hcp Co (space group P6₃/mmc), Be(Co), 1 in 36 / TM (remark: doubtful) / total spin magnetic moment of the cell 56.59 Bohr magnetons
cobalt palladium antimonide (CoPdSb₂) (space group P3̄m1) / rev-vdW-DF2 / density of states within about 0.2 eV of the Fermi energy 0.628 states/eV per atom / avg. Fermi velocity vF 4.927 10⁵ m/s
cesium sodium lithium telluride (Cs₂NaLiTe₂) (space group P4̄m2), Cd(Na), 1 in 4 / PBEsol / computed widest DOS gap near the Fermi level EF 1.686 eV / computed HOMO-LUMO energy gap ΔEHL 0.000 eV
SrMgPtGa₂ intermetallic (space group C2), Ca(Sr), 1 in 5 / BEEF-vdW / density of states within about 0.4 eV of the Fermi energy 0.517 states/eV per atom
BaCo₂Ga₃ intermetallic (space group Cmcm) / optB86b-vdW / density of states within about 0.4 eV of the Fermi energy 0.762 states/eV per atom
BaY3Ru, (001) film, about 13 Å thick (on the ordered crystal's own axes), with La for the outermost Ba / HSE06 / magnetization M 0.25 μB per atom
Hf3Si2 (space group P4/mbm), In substituting for Si, 1 in 12 / LDA / density of states within about 0.4 eV of the Fermi energy 0.680 states/eV per atom
La5SiTe4 (space group I4/m) / r²SCAN / cell length a 10.22 Å / unit-cell edge length c 6.447 Å